Computed values

Cu2InAlO4(010) surface [C2/m, monoclinic], film 7.7 angstroms in thickness by WC (remark: doubtful: it includes the strain energy of another functional's geometry) => surface energy 1.12 J/m2
Ga2AlP3(11-20) surface [P3m1, trigonal], film 7.8 angstroms in thickness by LDA (remark: doubtful: it includes the strain energy of another functional's geometry) => surface energy 1.00 J/m2
LiScS2(11-20) surface [R-3m, rhombohedral], film 3.7 angstroms in thickness by PBE => surface energy 0.60 J/m2
RuIr(11-20) surface [P-6m2, hexagonal], film 9.6 angstroms in thickness by PET-OMAD-S (machine-learned potential) => surface energy 3.54 J/m2
K2Na3Cl5(100) surface [I4/mmm, tetragonal], film 4.2 angstroms in thickness by PBE+D3 (remark: doubtful: it includes the strain energy of another functional's geometry) => surface energy 0.35 J/m2
fluorite-type PtSn2(111) surface [Fm-3m, cubic], film 11.2 angstroms in thickness by WC => surface energy 0.72 J/m2
HgZnSe2(10-10) surface [P6_3mc, hexagonal], film 11.0 angstroms in thickness by PET-OMAD-S (machine-learned potential) => surface energy 0.28 J/m2
Ca2AgGa [Amm2], (010) surface, 6.1 Å film by PET-OMat-S (machine-learned potential) => surface energy 0.60 J/m2
δ-Ni2Si(010) surface, film 5.6 angstroms in thickness by PET-OMat-S (machine-learned potential) => surface energy 2.02 J/m2
SnGe4Se2Te3 [Cm], (010) surface, 4.1 Å film by PBEsol => surface energy 0.28 J/m2
ZrTiO4(100) surface [I-4m2, tetragonal], film 3.9 angstroms in thickness by PBE => surface energy 0.55 J/m2
Mo6C5(110) surface [C2/m, monoclinic], film 4.4 angstroms in thickness by PET-OMAD-S (machine-learned potential) => surface energy 2.39 J/m2
vacancy-ordered double perovskite Rb2PdCl6(111) surface [Fm-3m, cubic], film 11.4 angstroms in thickness by vdW-DF (remark: doubtful: it includes the strain energy of another functional's geometry) => surface energy 0.22 J/m2
Fe(001) surface [Fm-3m, cubic], film 3.4 angstroms in thickness by LDA (remark: doubtful) => surface energy 3.88 J/m2; vs measured: Fe (α (bcc), Im-3m): mean surface energy = 2.2 J/m²
MgC2(001) surface [I4/mmm, tetragonal], film 14.1 angstroms in thickness by SCAN (remark: doubtful: it includes the strain energy of another functional's geometry) => surface energy 1.17 J/m2
In3PAs2 [P3m1], (11-20) surface, 8.5 Å film by PBEsol => surface energy 0.56 J/m2
ScGaN2 [P3m1], (11-20) surface, 6.7 Å film by LDA (remark: doubtful: it includes the strain energy of another functional's geometry) => surface energy 1.67 J/m2
B20 MnSi(001) surface [P2_13, cubic], film 9.0 angstroms in thickness by PW91 (remark: doubtful: it includes the strain energy of another functional's geometry) => surface energy 2.00 J/m2
Ta2O5(010) surface [Cmmm, orthorhombic], film 12.9 angstroms in thickness by PBE (remark: doubtful: it includes the strain energy of another functional's geometry) => surface energy 0.47 J/m2
Ti3CN2 [P-3m1], (10-10) surface, 10.5 Å film by PBE => surface energy 2.95 J/m2
B2 BeCo(110) surface, film 14.5 angstroms in thickness by PBEsol => surface energy 3.08 J/m2
Cu2AlGaO4(11-20) surface [P-3m1, trigonal], film 7.4 angstroms in thickness by PBE => surface energy 1.04 J/m2
LaNi2Ge2(100) surface [I4/mmm, tetragonal], film 6.2 angstroms in thickness by PBEsol => surface energy 1.49 J/m2
Mn2SbBi [P-6m2], (11-20) surface, 6.3 Å film by PBE => surface energy 0.84 J/m2